Calculated properties

| crystal | symmetry | method | remark | mixing enthalpy with respect to Pm-3m SrTiO<sub>3</sub> and Pm-3m SrHfO<sub>3</sub> [meV per atom] |
|---|---|---|---|---|
| Sr2HfTiO6 | Fm-3m | MACE-MPA-0 (machine-learned potential) | doubtful: the cell and its end members may not have kept one structure | 5.053 |